Simulation summary

| Crystal | Case | Theory | Remark | Surface stress along the cell's 5.69 Å edge (positive if tensile) [N/m] | Surface stress perpendicular to the cell's 5.69 Å edge (positive if tensile) [N/m] | Magnitude of the shear surface stress along the cell's 5.69 Å edge [N/m] |
|---|---|---|---|---|---|---|
| unsupported 12-cation-layer Hf$_{0.5}$Zr$_{0.5}$O$_{2}$ (101) slab cleaved from the centrosymmetric orthorhombic Pbcn phase | indexed on a 4.9 × 5.7 × 5.2 Å cell, Hf and Zr in alternate planes, bare | r2SCAN+rVV10 | not checked against measurements | 2.55 | 4.41 | 0.33 |